Calculated properties

When Ni₃In (space group P6₃/mmc, no. 194) is calculated with PBEsol+DMFT, the largest lasting moment of a d shell in the paramagnet is 0.176 μB and the largest instantaneous moment of a d shell is 1.001 μB.
We ran rSCAN on In₃GaAl₂P₆ (space group C222, no. 21) and found that its hole mass (harmonic mean over directions) is 0.256 m_e.
We ran MVS on a (111) slab of AuCu3-type UIr₃ (4.6 Å thick layer) and found that its work function is 3.82 eV.
We ran hybrid DFT (HSE06) on a (001) slab of CoCr₂Se₄ (space group C2/m, no. 12) (10.9 Å thick layer) and found that its computed band gap is 0.00 eV.
We ran DFT (r2SCAN) on neutral interstitial Ga in Ca₂Zn₇Ga (space group P4̄m2, no. 115) (30-atom supercell, elemental reference states) (remark: doubtful) and found that its formation energy is 1.42 eV.
When Ti₂NiAu (space group P4mm, no. 99) is calculated with SevenNet-0 (machine-learned potential), the volume is 15.3 Å³ per atom.
When a (101) slab of Ta₄CoSi (space group P4/mcc, no. 124) (7.7 Å thick layer) is calculated with HISS, the computed band gap is 0.00 eV.
When a (111) film of Pt (about 9 Å thick, with Co for the outermost Pt) is calculated with DFT (PBEsol), the computed band gap is 0.00 eV.
We ran SG4 on a (110) slab of PtHg (space group P4/mmm, no. 123) (8.4 Å thick layer) (remark: doubtful: it includes the strain energy of another functional's geometry) and found that its surface energy is 1.17 J/m².
When a (101̄0) slab of CaMgCu (space group P6̄2m, no. 189) (6.5 Å thick layer) is calculated with r2SCAN+D3(BJ)-ATM, the density of states within about 0.2 eV of the Fermi level is 0.579 states/eV per atom.
When vanadium-site Nb in VIr₆Rh (space group P4/mmm, no. 123) (1/4 substitution) is calculated with hybrid DFT (HSE06), the density of states within about 0.4 eV of the Fermi level is 0.675 states/eV per atom.
We ran DFT (r2SCAN) on Na-site Li in double perovskite NaLa₂RuO₆ (1/4 substitution) (remark: not the ground state) and found that its lattice constant a is 5.590 Å, its lattice constant b is 5.882 Å, its lattice constant c is 9.706 Å, its mean distance from the doped site to its 6 nearest neighbours is 2.203 Å and its change in volume per atom is -1.644 %.
When a neutral interstitial B atom in Ta₄Co₃ (space group P6/mmm, no. 191) (calculated in a cell of 28 atoms) is calculated with DFT (LDA), the density of states within about 0.4 eV of the Fermi level is 0.939 states/eV per atom.
We ran DFT (r2SCAN) on Ti-site Nb (site 2 of 2) in Ba₂LaTi₃O₉ (space group P2/m, no. 10) (1/6 substitution) and found that its substitution energy is 1.77 eV.
When Ba-site La (site 3 of 4) in Ba₇In₃O₂ (space group P2/m, no. 10) (1/14 substitution) is calculated with DFT (PBEsol), the density of states within about 0.4 eV of the Fermi level is 0.562 states/eV per atom.
When a (001) slab of Ca₂NF (space group Fd3̄m, no. 227) (12.3 Å thick layer) is calculated with hybrid DFT (HSE06), the computed band gap is 2.12 eV.
We ran DFT (r2SCAN) on a slab cut parallel to the (110) plane of AuCu₂Zn (film thickness ca. 9 Å, Miller indices {101} in the underlying tetragonal lattice, Ag substitution at the outermost Au positions) (remark: doubtful) and found that its density of states within about 0.2 eV of the Fermi level is 0.296 states/eV per atom.
We ran DFT (PBEsol) on the (001) surface of YWN3 (space group Cmcm) (9.0 Å film) and found that its ionization potential is 6.49 eV.
When a neutral In vacancy (site 3 of 4) in In4Al2P5Sb (space group P1) (48-atom cell) is calculated with DFT (LDA), the computed widest gap near the Fermi level is 0.683 eV and the computed gap between filled and empty levels is 0.000 eV.
When a neutral missing Se atom (site 2 of 5) in Hf₄SnSe₁₀ (space group C2/m, no. 12) (calculated in a cell of 30 atoms) is calculated with r2SCAN+D3(BJ), the computed gap between filled and empty levels is 0.063 eV.
We ran r2SCAN50 on GaAl₇Sb₂As₆ (space group Pmm2, no. 25) and found that its computed band gap is 3.43 eV.
When CaCu₃O₄ (space group Cmmm, no. 65) is calculated with r2SCAN+D3(BJ), the largest spin moment on one atom is 0.572 μB.
When a (0001) slab of Fe₄Co₃ (space group R3̄m, no. 166) (11.3 Å thick layer) is calculated with hybrid DFT (HSE06), the computed band gap is 0.00 eV.
When ScPd₂In₇ (space group I4/mmm, no. 139) is calculated with DFT (PBEsol) (remark: without LO-TO splitting), the highest zone-center phonon frequency is 192 cm⁻¹.
We ran DFT (PBEsol) on neutral interstitial Al in MgAl₄O₇ (space group C2/c, no. 15) (48-atom supercell, elemental reference states) and found that its formation energy is 4.30 eV.
We ran LDA+U on O-site S (next to 2 Sc, 1 V and 1 Zn) in ScZnVO₄ (space group Imma, no. 74) (1/16 substitution) and found that its net spin moment of the cell is 8 μB and its largest spin moment on one atom is 1.864 μB.
When the (001) surface of CsTeSe3 (space group P21/c) (6.5 Å film) is calculated with hybrid DFT (HSE06), the ionization potential is 4.12 eV.
When Ta-site Ge (next to 3 N and 3 O) in TaNO (space group C2/m, no. 12) (1/12 substitution) is calculated with hybrid DFT (HSE06), the lattice constant a is 12.88 Å, the lattice constant b is 3.851 Å, the lattice constant c is 6.715 Å, the mean distance from the doped site to its 6 nearest neighbours is 2.025 Å and the change in volume per atom is -0.851 %.
When a two-dimensional crystal of Fe₂Ga₂S₅ (space group P3̄m1, no. 164) (2 ML) is calculated with rVV10 (remark: not the ground state), the density of states within about 0.2 eV of the Fermi level is 0.840 states/eV per atom, the spin polarisation near the Fermi level is -63.11 % and the largest spin moment on one atom is 3.209 μB.
When a slab cut parallel to the (110) plane of Mg₄ZnGa (thickness ≈ 12 Å, Si substituted for the outermost Ga) is calculated with DFT (PBEsol) (remark: doubtful), the density of states within about 0.2 eV of the Fermi level is 0.374 states/eV per atom.
We ran hybrid DFT (HSE06) on a (100) slab of KMoPO₅Cl (space group P4/nmm, no. 129) (6.4 Å thick layer) and found that its largest spin moment on one atom is 0.489 μB.
We ran DFT (PBEsol) on B-site S in Zr₂B (space group R3̄m, no. 166) (1/8 substitution) and found that its substitution energy is 1.84 eV.